First-principles data

* orthorhombic Al4N3P (Cmc21), C replacing N (CN) (site 1 of 2), site fraction 1/18: GGA-PBEsol energy of substitution 3.72 eV